Computed values

When cubic TaCu$_{26}$ [#225] is calculated with DFT-r2SCAN, the volume is 12 Å³/atom. We ran DFT-r2SCAN on tetragonal Ca$_{15}$PdS$_{16}$ [#139] (treated as non-magnetic) and found that its volume is 23 Å³/atom.